Computed values

compound  system  functional  remark  result
amorphous GeSe2  reaction Se-Se + HF → Se-F + H-Se of one molecule with one Se-Se bond, lowest found in a search over such bonds  r2SCAN+rVV10  barely checked against measurements; a learned potential made the glass; probably about 0.2 eV too low, to judge by coupled cluster on molecules  relative TS energy ΔE$_{TS}$ (w.r.t. the gas-phase reactant and guest-free glass) 0.87 eV
the gas-phase dissociative electron attachment e⁻ + H2NCH2CH2NH2 → NH2CH2CH2⁻ + NH2  parent molecule: ethylenediamine  ωB97M-V//ωB97X-D3(BJ)  not checked against measurements  0 K thermochemical threshold energy 3.42 eV
amorphous InGaZnO$_{4}$ cooled from the melt at 270 K/ps  O atom (bonded to 1 In, 1 Ga and 1 Zn; 3.70 Å from the defect) at an O vacancy holding two H (charge +2; as one H on metal and a hydroxyl; the missing O was bonded to 3 Zn; nearest metals Zn at 1.8 Å, Zn at 2.2 Å, Zn at 2.5 Å, Zn at 3.2 Å and In at 3.7 Å)  r²SCAN  not checked against measurements; a learned potential made the glass; without the cell's charged background, about 0.2 eV higher per unit of positive charge; with the core hole its sign may differ  initial-state O 1s core-level binding energy shift relative to the O average in the defect-free film 0.13 eV; initial-state O 1s core-level binding energy shift relative to the same atom in the defect-free structure -0.13 eV
gaseous GaCl(AsH3)⁺  doublet, cation of: (arsine)chlorogallium  ωB97X-D3(BJ)  -  ZPVE 0.711 eV; lowest normal-mode frequency (harmonic) 53 cm^-1; highest harmonic frequency ω$_{max}$ 2394 cm^-1
silicon–hydrogen bond cleavage in Si(OH)$_{2}$F-H by HF under aqueous conditions  1 M etchant, 3 more waters treated explicitly, associative channel  PBE0-D3(BJ)/SMD//B3LYP-D4  this method missed its lab check  G$_{rel}$ of the reactant complex (RC) at 25 °C, with the infinitely separated reactants set to zero 13.1 kJ/mol; relative Gibbs free energy of TS1 (Si-F bond forming and 2 H transfers, 25 °C, separated reactants set to zero) 32.6 kJ/mol; ΔG of the adduct intermediate with respect to the separate reactants at 25 °C 21.7 kJ/mol; G(TS2) − G(separated reactants) for the Si–H bond-breaking and H-transfer step at 25 °C 65.3 kJ/mol; Gibbs energy ΔG of the post-reactive complex relative to the reactants at infinite separation (25 °C) -75.2 kJ/mol
CH$_{4}$ adsorption complex on clean Cu(111)  molecular adsorption, coverage 1.14 nm⁻²  vdW-DF2  the same calculation in r2SCAN+rVV10 missed its lab check  electronic adsorption energy ΔE$_{ads}$, exothermic negative -0.12 eV
gadolinium-doped Hf$_{0.5}$Zr$_{0.5}$O$_{2}$ in the polar Pca2_1 phase, Gd on 6.25% of cation sites with compensating V_O on 1.56% of O sites  biaxially strained (0%) (111) film, one Hf$_{15}$Zr$_{15}$Gd$_{2}$O$_{63}$ special quasi-random supercell, monodomain state, direction 1 the long axis and direction 3 the polar axis, with P measured from fluorite  r²SCAN  not checked against measurements  effective piezoelectric coefficient d$_{33}$,f of a clamped film along the film normal -2.45 pm/V
amorphous SiO2 with 4.1 OH per nm²  reaction Mo(cht)(CO)3 → Mo(cht)(CO)2* + CO (Mo(cht)(CO)3 = tricarbonyl(cycloheptatriene)molybdenum), 1.45 nm² cell  rev-vdW-DF2//r2SCAN+rVV10  r2SCAN+rVV10 missed its lab check on barriers; one patch of a glass that a learned potential made; the slab has a lower form  reaction barrier from the adsorbed state 1.86 eV; ΔE$_{TS}$ (vs. separated reactants) 0.83 eV
phosphorus substituted for silicon at the coincidence interface between silicon-terminated CoSi$_{2}$(111) and nitrogen-terminated WC-structured TaN(0001)  lowest-energy site, one solute atom per 0.86 nm², 7:12 surface unit cell match, twist angle 10.9°, TaN strain -2.2% and -2.2%  r²SCAN  an idealized interface, with no sites tried inside the TaN; a lower structure may exist; the clean interface may be only metastable  r$_{min}$(P–Co) measured from the solute 2.15 angstrom; r$_{min}$(P–Si) measured from the solute 2.52 angstrom; Bader charge on the P solute atom -0.43 e; Voronoi volume of the P solute 13.1 Å³
RuH(PF$_{2}$)(PF$_{3}$)* → RuH(PF$_{2}$)* + PF$_{3}$* on Ru(0001)  -  RPBE//rev-vdW-DF2  an earlier saddle may be higher  transition-state energy relative to the adsorbed reactant 0.72 eV
slab model of the orthorhombic Pca21 ZrO$_{2}$ (111) surface (free-standing, 5 cation layers)  [001] polar axis, 1×2 in-plane cell, 3 F⁻ per 92 Å² cell added to the positive side, each paired with one F replacing O on the negative side  r2SCAN+rVV10  not checked against measurements  average bond length of 4-fold coordinated O at the negative polar surface 2.19 angstrom; average Bader charge of 4-fold cation-coordinated oxygen at the negatively polarized surface -1.34 e
Ge-Si bond breaking by HF(aq) in SiGe modeled as a Ge(OH)$_{2}$F-SiH$_{3}$ cluster  extra explicit waters: 3, etchant: 1 M, mechanism: direct (no adduct), path: alternative to the lowest found  ωB97M-V/C-PCM//B3LYP-D4  this method missed its lab check; ωB97M-V's barriers for Ge and SiGe are far above those from measured etch rates  activation free energy at 25 °C (largest rise from the reactants or any earlier minimum) 201.2 kJ/mol
Ge-doped ZnO (P63mc, 2.78% of Zn sites substituted, 1.2×10²¹ cm⁻³)  periodically doped with neutral impurities, r2SCAN cell parameters from before doping, excluding SOC  HSE06 on r2SCAN geometries  not checked against measurements; the Fermi level is uncertain  Fermi energy E$_{F}$ above the conduction-band minimum (CBM) 1.752 eV
single Cs atom on freestanding monolayer 1H-MoS$_{2}$ with one Mo and three adjacent S atoms removed from the upper face  -  rev-vdW-DF2 on r2SCAN+rVV10 geometries  not checked against measurements  through-sheet diffusion barrier from above, starting at the landing site 5.08 eV; activation energy for passing through the sheet from below, starting from the landing site 5.10 eV
gas-phase electron-impact dissociative ionization TiH$_{3}$(SH) + e⁻ → TiH$_{2}$(SH)⁺ (rearranged) + H + 2e⁻  -  CCSD(T)//ωB97X-D3(BJ)  not checked against measurements  0 K thermochemical threshold energy 9.72 eV
gas-phase dissociative ionization e⁻ + IrCp(CO)(PF3) → IrCp(PF3)⁺ + CO + 2 e⁻  -  ωB97M-V//ωB97X-D3(BJ)  not checked against measurements; far from the other functionals  0 K thermochemical threshold energy 9.79 eV